First-principles data

When Nb3Mo3Ni2 intermetallic (space group P4mm) is calculated with MS0, the density of states within about 0.2 eV of the Fermi level is 0.906 states/eV per atom. When 1T-TaTe2 (space group P-3m1) is calculated with r2SCAN+SOC, the density of states within about 0.2 eV of the Fermi level is 0.604 states/eV per atom. When LuRhIn5 (space group P4/mmm) (on the lattice of ScRhIn5) is calculated with r2SCAN, the density of states within about 0.2 eV of the Fermi level is 0.283 states/eV per atom. We ran r2SCAN on 1T-VS2 and found that its density of states within about 0.2 eV of the Fermi level is 0.726 states/eV per atom and its mean Fermi velocity is 3.125 10⁵ m/s. When RuCoAl2 intermetallic (space group P4/mmm) (on the lattice of FeCoAl2) is calculated with HLE17, the density of states within about 0.2 eV of the Fermi level is 0.329 states/eV per atom, the mean Fermi velocity is 6.445 10⁵ m/s and the largest spin moment on one atom is 0.002 μB. When Cs2KCoF6 (space group Fm-3m) is calculated with LDA (VWN), the density of states within about 0.2 eV of the Fermi level is 0.828 states/eV per atom, the spin polarisation near the Fermi level is -100 % and the largest spin moment on one atom is 3.067 μB. We ran r2SCAN on Fe7Mn3 intermetallic (space group P3m1) (remark: doubtful: the cells may be in different spin or electronic states, so their differences needn't come from the stated change) and found that its density of states within about 0.2 eV of the Fermi level is 1.190 states/eV per atom. We ran MS0 on MgNbCu4 intermetallic (space group F-43m) (on the lattice of MgHfCu4) and found that its density of states within about 0.2 eV of the Fermi level is 0.743 states/eV per atom. We ran r2SCAN on Al3In2N2Sb3 (space group Cm) and found that its density of states within about 0.2 eV of the Fermi level is 0.094 states/eV per atom. We ran r2SCAN on SbBS (space group R-3m) and found that its density of states within about 0.2 eV of the Fermi level is 0.131 states/eV per atom. We ran WC+SOC on Mg4IrPtAl2 intermetallic (space group P-6m2) (+2% biaxial strain in the (0001) plane) and found that its density of states within about 0.2 eV of the Fermi level is 0.489 states/eV per atom. When the ruthenium chromium arsenide RuCrAs2 (space group Pmc21) (on the lattice of RuCrP2) is calculated with vdW-DF-C09, the density of states within about 0.2 eV of the Fermi level is 0.838 states/eV per atom. We ran rMS-RPBEl on Ru2Sn3Pb intermetallic (space group Fmm2) and found that its density of states within about 0.2 eV of the Fermi level is 0.728 states/eV per atom. When MgHf4N5 (space group I4/m) (-0.75% uniaxial strain along [001]) is calculated with PBEsol, the density of states within about 0.2 eV of the Fermi level is 0.205 states/eV per atom, the energy relative to the unstrained cell is 1.109 meV/atom and the uniaxial stress, positive in tension is -4.449 GPa. We ran rev-vdW-DF2 on V6CuCo (space group Pm-3) (remark: doubtful: the average over energy may be far from the value at the Fermi level itself, and can even change the other way) and found that its density of states within about 0.2 eV of the Fermi level is 1.109 states/eV per atom. When BaCrF6 (space group Fm-3m) is calculated with r2SCAN+SOC (remark: doubtful: the run may have ended in a false, metastable or unconverged electronic or spin state), the density of states within about 0.2 eV of the Fermi level is 0.998 states/eV per atom. When Zr3V (space group Cmcm) is calculated with PBEsol, the density of states within about 0.2 eV of the Fermi level is 1.249 states/eV per atom. When the barium ruthenium germanide BaRu2Ge2 (space group Fddd) (at 6 GPa) is calculated with PBEsol, the density of states within about 0.2 eV of the Fermi level is 0.262 states/eV per atom. When Ti4Pt5Pd intermetallic (space group P4/mmm) is calculated with LDA, the density of states within about 0.2 eV of the Fermi level is 1.107 states/eV per atom. We ran r2SCAN+rVV10 on Si2C3 (space group R3m) (at 6 GPa) (remark: doubtful: the cells may differ in a second way, such as a distortion that only some of them made, so their differences needn't come from the stated change) and found that its density of states within about 0.2 eV of the Fermi level is 0.052 states/eV per atom. We ran r2SCAN+rVV10 on Ti3Ni2Si3Ge (space group Cm) (on the lattice of Hf3Ni2Si3Ge) and found that its density of states within about 0.2 eV of the Fermi level is 0.548 states/eV per atom. We ran rVV10 on CSe2 (space group P-3m1) and found that its density of states within about 0.2 eV of the Fermi level is 0.686 states/eV per atom, its mean Fermi velocity is 5.271 10⁵ m/s and its energy relative to the Pbcn structure is 724.1 meV/atom. When Ti8Rh (space group I4/mmm) (at 12 GPa) is calculated with r2SCAN, the density of states within about 0.2 eV of the Fermi level is 1.524 states/eV per atom. We ran PBEsol on Al4NPSb2 (space group R3m) (on the lattice of Ga4NPSb2) and found that its density of states within about 0.2 eV of the Fermi level is 0.167 states/eV per atom. We ran rVV10 on TiWS3Se (space group R3m) and found that its density of states within about 0.2 eV of the Fermi level is 0.427 states/eV per atom, its shear modulus (Hill average) is 28.22 GPa, its Young's modulus (Hill average) is 71.73 GPa, its elastic constant C11 is 172.2 GPa, its elastic constant C12 is 52.08 GPa and its elastic constant C13 is 14.65 GPa. We ran PBEsol on Co2OS (space group I-42d) (remark: not the ground state; doubtful) and found that its density of states within about 0.2 eV of the Fermi level is 0.990 states/eV per atom. When MoSnS2Se2 (space group C2/m) (on the lattice of HfSnS2Se2) is calculated with vdW-DF3-opt2, the density of states within about 0.2 eV of the Fermi level is 0.404 states/eV per atom. When the magnesium yttrium nickel silicide MgY2Ni4Si3 (space group P-4m2) (+0.5% biaxial strain in the (110) plane) is calculated with revTPSS, the density of states within about 0.2 eV of the Fermi level is 0.664 states/eV per atom. We ran WC on CuAl6 intermetallic (space group I4/mmm) (-2.25% biaxial strain in the (001) plane) and found that its density of states within about 0.2 eV of the Fermi level is 0.359 states/eV per atom. We ran SCAN on the potassium hafnium chloride KHfCl3 (space group P63/mmc) (remark: doubtful) and found that its density of states within about 0.2 eV of the Fermi level is 0.342 states/eV per atom. When Mo3Se2S2 (space group C2/m) is calculated with vdW-DF, the density of states within about 0.2 eV of the Fermi level is 0.737 states/eV per atom. When Rb2N2F (space group C2/m) is calculated with LDA, the density of states within about 0.2 eV of the Fermi level is 0.487 states/eV per atom.